Calculated properties

crystal; case; method; remark; highest zone-center phonon [cm-1]
rocksalt SrTe; at 1 gigapascals; DFT-PBEsol; without LO-TO splitting; 126